| Crystal | System | Theory | Remark | Result |
|---|---|---|---|---|
| amorphous Al2O3 with 7.2 OH per nm² | Mo(CO)6 adsorbed on a full inhibitor layer of hexanethiol (bound by HexSH + OH* → C6H13S* + H2O; 4.5 per nm²), less one molecule per cell,, 1.11 nm² cell, gas at 10 Pa | transition-state theory on HSE06-D3(BJ)//r²SCAN+rVV10 | not checked against measurements; one patch of a glass that a learned potential made; the slab has a lower form; with estimated vibrations | base-10 logarithm of the equilibrium fractional coverage of the intact adsorbate at 250 °C, without reactions -7.8 |
| clean (111) surface of copper | bis(ethylcyclopentadienyl)ruthenium adsorbed on a full inhibitor layer of pyridine (bound by pyridine → C5H4N* + ½ H2; 4.7 per nm²), less one molecule per cell,, 1.48 nm² cell, gas at 10 Pa | transition-state theory on r²SCAN+rVV10 | not checked against measurements; with estimated vibrations | base-10 logarithm of the equilibrium fractional coverage of the intact adsorbate at 250 °C, without reactions -6.5 |
| methyl-terminated amorphous SiO2 with residual OH (2.8 Si-CH3 and 1.4 OH per nm²), a model of SiOCH | chlorotrimethylsilane adsorbed, 1.45 nm² cell, gas at 10 Pa | transition-state theory on optB88-vdW//r²SCAN+rVV10 | not checked against measurements; one patch of a glass that a learned potential made; the slab may have a lower form | base-10 logarithm of the equilibrium fractional coverage of the intact adsorbate at 250 °C, without reactions -5.4 |
| bare TiN(100) | MoOCl4 adsorbed on a full inhibitor layer of acetic acid (bound by AcOH → C2H3O2* + ½ H2; 5.6 per nm²), 1.78 nm² cell, gas at 10 Pa | transition-state theory on optB88-vdW//r²SCAN+rVV10 | not checked against measurements; each molecule is taken to wait as the bound ion; the adsorbed precursor is ionized, so this holds only at about one per cell; with estimated vibrations | base-10 logarithm of the equilibrium fractional coverage of the intact adsorbate at 400 °C, without reactions 0.0 |
| amorphous HfO2 with 6.7 OH per nm² | MoCl5 adsorbed on a full inhibitor layer of acetic acid (bound by AcOH + OH* → C2H3O2* + H2O; 6.7 per nm²), less one molecule per cell,, 1.19 nm² cell, gas at 10 Pa | transition-state theory on rev-vdW-DF2//r²SCAN+rVV10 | not checked against measurements; one patch of a glass that a learned potential made; with estimated vibrations | base-10 logarithm of the equilibrium fractional coverage of the intact adsorbate at 400 °C, without reactions -6.4 |
| clean (0001) surface of ruthenium | tricarbonyl(1,3-cyclohexadiene)ruthenium adsorbed on a full inhibitor layer of bis(dimethylamino)dimethylsilane (bound by SiMe2(NMe2)2 → SiC6H17N2* + ½ H2; 1.9 per nm²), 1.57 nm² cell, gas at 10 Pa | transition-state theory on optB88-vdW//r²SCAN+rVV10 | not checked against measurements; it binds more strongly between the inhibitors; with estimated vibrations | base-10 logarithm of the equilibrium fractional coverage of the intact adsorbate at 250 °C, without reactions -8.1 |
| bare Co(0001) | tetrakis(dimethylamido)zirconium adsorbed, 0.84 nm² cell, gas at 10 Pa | transition-state theory on r²SCAN+rVV10 | crowded by its periodic images | base-10 logarithm of the equilibrium fractional coverage of the intact adsorbate at 250 °C, without reactions 0.0 |
| Si(100)-(2×1), with one OH and one H on each dimer, and every OH on the same side of the row | Mo(CO)6 adsorbed, 1.18 nm² cell, gas at 10 Pa | transition-state theory on optB88-vdW//r²SCAN+rVV10 | not checked against measurements | base-10 logarithm of the equilibrium fractional coverage of the intact adsorbate at 250 °C, without reactions -8.0 |